Simulation summary

compound & symmetry & functional & total magnetic moment per atom [μB/atom] \\
\hline
MnNi4Cu3 & P4/mmm & DFT-LDA & 0.38 \\
AgNi intermetallic & Cmmm, no. 65 & DFT-LDA & 0.18 \\
Fe3Pt4Ni & I4/mmm & r²SCAN & 1.53 \\
Ag$_{2}$AlFeS$_{4}$ (silver aluminum iron sulfide) & I-4, no. 82 & GGA-PBEsol & 0.58 \\